Relaxed structures from a DFT study of a free-standing 2.28 nm thick (112) film of Al3Ti (I4/mmm); D022 structure, 10 atomic layers

They can include metastable forms, forms that only their symmetry keeps from distorting, and reference structures, such as a clean host or a free molecule. Many lattices were held, and may come from another functional.

A film (30 Al and 10 Ti atoms), relaxed in PBEsol:
40
Lattice="5.0601 0 0 0 5.4055 0 0 0 35.6" pbc="T T F"
Al 2.08 0 7.413
Al 4.708 1.393 7.522
Al 4.708 4.013 7.522
Ti 2.224 2.703 7.618
Ti 3.633 0 9.759
Al 1.118 1.355 9.796
Al 3.668 2.703 9.845
Al 1.118 4.05 9.796
Al 0.013 0 12.08
Al 2.549 1.354 12.092
Ti 0.024 2.703 12.111
Al 2.549 4.052 12.092
Ti 1.459 0 14.368
Al 3.989 1.352 14.376
Al 1.458 2.703 14.384
Al 3.989 4.054 14.376
Al 2.901 0 16.657
Al 0.372 1.351 16.658
Ti 2.903 2.703 16.663
Al 0.372 4.055 16.658
Ti 4.345 0 18.937
Al 1.816 1.352 18.942
Al 4.347 2.703 18.943
Al 1.816 4.054 18.942
Al 0.729 0 21.216
Al 3.259 1.351 21.224
Ti 0.729 2.703 21.232
Al 3.259 4.055 21.224
Ti 2.164 0 23.489
Al 4.699 1.349 23.508
Al 2.175 2.703 23.52
Al 4.699 4.056 23.508
Al 3.579 0 25.755
Al 1.07 1.347 25.804
Ti 3.614 2.703 25.841
Al 1.07 4.058 25.804
Ti 5.024 0 27.982
Al 2.54 1.31 28.078
Al 2.54 4.096 28.078
Al 0.108 2.703 28.187

A film (30 Al and 10 Ti atoms), relaxed in r2SCAN:
40
Lattice="5.0601 0 0 0 5.4055 0 0 0 35.6" pbc="T T F"
Al 2.066 0 7.414
Al 4.71 1.395 7.524
Al 4.71 4.011 7.524
Ti 2.222 2.703 7.602
Ti 3.629 0 9.759
Al 1.115 1.356 9.796
Al 3.669 2.703 9.842
Al 1.115 4.05 9.796
Al 0.014 0 12.079
Al 2.551 1.353 12.091
Ti 0.026 2.703 12.111
Al 2.551 4.052 12.091
Ti 1.46 0 14.365
Al 3.99 1.352 14.376
Al 1.46 2.703 14.384
Al 3.99 4.054 14.376
Al 2.901 0 16.654
Al 0.373 1.351 16.658
Ti 2.905 2.703 16.665
Al 0.373 4.055 16.658
Ti 4.343 0 18.935
Al 1.815 1.352 18.942
Al 4.347 2.703 18.946
Al 1.815 4.054 18.942
Al 0.728 0 21.216
Al 3.258 1.351 21.224
Ti 0.728 2.703 21.235
Al 3.258 4.055 21.224
Ti 2.162 0 23.489
Al 4.697 1.349 23.509
Al 2.173 2.703 23.521
Al 4.697 4.056 23.509
Al 3.579 0 25.758
Al 1.072 1.347 25.804
Ti 3.619 2.703 25.841
Al 1.072 4.058 25.804
Ti 5.025 0 27.998
Al 2.537 1.308 28.076
Al 2.537 4.098 28.076
Al 0.122 2.703 28.186

A film (30 Al and 10 Ti atoms, net moment 1.6 μB), relaxed in r2SCAN:
40
Lattice="5.0601 0 0 0 5.4055 0 0 0 35.6" pbc="T T F"
Al 2.037 0 7.434
Al 4.707 1.394 7.523
Al 4.707 4.011 7.523
Ti 2.218 2.703 7.592
Ti 3.63 0 9.75
Al 1.115 1.357 9.797
Al 3.664 2.703 9.839
Al 1.115 4.048 9.797
Al 0.015 0 12.076
Al 2.553 1.354 12.086
Ti 0.026 2.703 12.107
Al 2.553 4.052 12.086
Ti 1.461 0 14.362
Al 3.993 1.352 14.373
Al 1.461 2.703 14.381
Al 3.993 4.054 14.373
Al 2.901 0 16.653
Al 0.373 1.351 16.657
Ti 2.906 2.703 16.663
Al 0.373 4.054 16.657
Ti 4.342 0 18.937
Al 1.814 1.352 18.943
Al 4.347 2.703 18.947
Al 1.814 4.054 18.943
Al 0.727 0 21.219
Al 3.255 1.351 21.227
Ti 0.726 2.703 21.238
Al 3.255 4.055 21.227
Ti 2.161 0 23.493
Al 4.695 1.349 23.514
Al 2.173 2.703 23.524
Al 4.695 4.056 23.514
Al 3.584 0 25.761
Al 1.073 1.345 25.803
Ti 3.618 2.703 25.85
Al 1.073 4.06 25.803
Ti 5.029 0 28.008
Al 2.541 1.309 28.077
Al 2.541 4.097 28.077
Al 0.151 2.703 28.166
